Crystal & Symmetry & System & Theory & Remark & Result \\
\hline
InGaZnO$_{4}$ (IGZO) & P2/m, no. 10 & $\mathrm{V_{Zn}}$-$\mathrm{H_{i}}$, ordered-cation model, N↑ − N↓ equivalent to 1 μB at q = 0 and 0 μB at q = -1 & hybrid DFT (HSE06) & one charge is never the lowest (negative U); the carrier changes its orbital on the way; from an extrapolated curve; such barriers missed their lab check, and real ones can be far lower & activation barrier for capture of an electron at charge 0, Marcus model 0.14 eV; ΔE$_{b}$ for hole capture, q = -1 (classical, from potential energy curves along the configuration coordinate) 0.07 eV; Marcus barrier for hole capture in charge state -1 0.07 eV \\
gas-phase reaction SiH3OCH(CH2N(CH3)2)(CH3) → SiHOCH(CH2N(CH3)2)(CH3) + H2 & - & - & r2SCAN+rVV10//PBE0-D3(BJ) & the same calculation in ωB97M-V missed its lab check on main-group barriers & enthalpy barrier at 298 K for one step 235.6 kJ mol⁻¹ \\
scission of surface-bound Ir(CH$_{2}$CHCH$_{2}$)$_{3}$ into surface-bound Ir(CH$_{2}$CHCH$_{2}$)$_{2}$ and CH$_{2}$CHCH$_{2}$ on Ir(211) & - & - & harmonic transition-state theory on optB88-vdW//rev-vdW-DF2 & the same calculation in rev-vdW-DF2 missed its lab check on barriers & log10 of the forward rate constant in s⁻¹ at 200 °C 11.1; log10 of the forward rate constant in s⁻¹ at 300 °C 11.5; log10 of the forward rate constant in s⁻¹ at 400 °C 11.7; log₁₀(k_−1/s⁻¹), reverse step, per site with θ = 1 for each reacting adsorbate, T = 300 °C -2.7; log10 of the reactive sticking coefficient at 300 °C 0.0 \\
RhGa3 & Cmcm & r2SCAN structure, axes a < c < b & DFT-PBEsol & - & (ρ₀λ)_a, constant mean free path 20.5 ×10⁻¹⁶ Ω m²; ρλ along the b axis at constant λ 14.1 ×10⁻¹⁶ Ω m²; ρλ along the c axis at constant λ 13.9 ×10⁻¹⁶ Ω m²; ρλ product (constant mean free path, from the direction-averaged conductivity) 15.6 ×10⁻¹⁶ Ω m² \\